| crystal | theory | energy relative to the P-62m structure [meV/atom] |
|---|---|---|
| half-Heusler ScAuSn | DFT (PBEsol) | -149.9 |